SrInF5 (C2/c)
functional: r²SCAN
electrons per atom (filled shells, In 5s): 0.4
band centre from the valence band top (filled shells, In 5s): -4.20 eV
electrons per atom (filled shells, In 5p): 0.5
band centre from the valence band top (filled shells, In 5p): -2.63 eV
electrons per atom (filled shells, F 2p): 5.7
band centre from the valence band top (filled shells, F 2p): -1.39 eV

Ti2Zn5Si (Pbam)
functional: r²SCAN
electrons per atom (filled shells, Ti 3d): 3.5
band centre from the Fermi level (filled shells, Ti 3d): -1.67 eV
electrons per atom (filled shells, Zn 3d): 9.9
band centre from the Fermi level (filled shells, Zn 3d): -7.56 eV
electrons per atom (filled shells, Si 3p): 3.5
band centre from the Fermi level (filled shells, Si 3p): -3.70 eV

monoclinic Ru(NH3)4(HSO3)2 (P21/c)
functional: r²SCAN+rVV10
electrons per atom (filled shells, Ru 4d): 7.0
band centre from the valence band top (filled shells, Ru 4d): -1.38 eV
electrons per atom (filled shells, O 2p): 4.7
band centre from the valence band top (filled shells, O 2p): -4.82 eV
electrons per atom (filled shells, N 2p): 4.3
band centre from the valence band top (filled shells, N 2p): -6.80 eV

cubic Sc2Ir2O7 (Fd-3m)
functional: r²SCAN
electrons per atom (filled shells, Sc 3d): 1.1
band centre from the Fermi level (filled shells, Sc 3d): -4.38 eV
electrons per atom (filled shells, Ir 5d): 6.7
band centre from the Fermi level (filled shells, Ir 5d): -3.29 eV
electrons per atom (filled shells, O 2p): 4.9
band centre from the Fermi level (filled shells, O 2p): -4.57 eV

tetragonal Rh5CuZn4 (P4/mmm)
functional: r²SCAN
electrons per atom (filled shells, Rh 4d): 8.7
band centre from the Fermi level (filled shells, Rh 4d): -2.02 eV
electrons per atom (filled shells, Cu 3d): 9.6
band centre from the Fermi level (filled shells, Cu 3d): -2.69 eV
electrons per atom (filled shells, Zn 3d): 10
band centre from the Fermi level (filled shells, Zn 3d): -6.72 eV

monoclinic SnTaS4 (C2/m)
functional: r²SCAN+rVV10
electrons per atom (filled shells, Sn 5s): 1.4
band centre from the Fermi level (filled shells, Sn 5s): -7.56 eV
electrons per atom (filled shells, Sn 5p): 1.9
electrons per atom (filled shells, Ta 5d): 3.5
electrons per atom (filled shells, S 3p): 4.5
band centre from the Fermi level (filled shells, S 3p): -3.48 eV

monoclinic Rb3La2SmS6 (C2/m)
functional: r²SCAN+rVV10
electrons per atom (filled shells, Rb 4p): 6.0
band centre from the valence band top (filled shells, Rb 4p): -9.81 eV
electrons per atom (filled shells, La 5d): 1.7
electrons per atom (filled shells, La 4f): 0.2
band centre from the valence band top (filled shells, La 4f): -0.59 eV
electrons per atom (filled shells, Sm 5d): 1.8

monoclinic AgHgGe2O6 (C2/c)
functional: r²SCAN
electrons per atom (filled shells, Ag 4d): 9.4
band centre from the valence band top (filled shells, Ag 4d): -2.70 eV
electrons per atom (filled shells, Hg 5d): 9.8
band centre from the valence band top (filled shells, Hg 5d): -5.33 eV
electrons per atom (filled shells, Ge 4s): 0.5
band centre from the valence band top (filled shells, Ge 4s): -8.06 eV

C22H23ClN2O3 (P1)
functional: r²SCAN+rVV10
electrons per atom (filled shells, N 2p): 3.4
band centre from the valence band top (filled shells, N 2p): -4.08 eV
electrons per atom (filled shells, Cl 3p): 5.0
band centre from the valence band top (filled shells, Cl 3p): -3.47 eV

monoclinic Ba6SnTe3I2 (C2/m)
functional: r²SCAN+rVV10
electrons per atom (filled shells, Ba 5p): 6.0
band centre from the valence band top (filled shells, Ba 5p): -14.10 eV
electrons per atom (filled shells, Sn 5s): 1.7
band centre from the valence band top (filled shells, Sn 5s): -5.74 eV
electrons per atom (filled shells, Sn 5p): 4.6
band centre from the valence band top (filled shells, Sn 5p): -0.23 eV

tetragonal Ce4GePo3 (I4/mmm)
functional: r²SCAN+rVV10
electrons per atom (filled shells, Ge 4p): 3.1
band centre from the Fermi level (filled shells, Ge 4p): -1.54 eV
electrons per atom (filled shells, Po 6p): 4.3
band centre from the Fermi level (filled shells, Po 6p): -3.71 eV

orthorhombic YRuH5 (Immm)
functional: r²SCAN
electrons per atom (filled shells, Y 4d): 1.7
band centre from the valence band top (filled shells, Y 4d): -3.42 eV
electrons per atom (filled shells, Ru 4d): 7.5
band centre from the valence band top (filled shells, Ru 4d): -1.99 eV
electrons per atom (filled shells, H 1s): 1.1
band centre from the valence band top (filled shells, H 1s): -4.27 eV